{"formula": "beta-CoAl", "xc": "optB88-vdW", "net moment [μB per atom]": 0.00}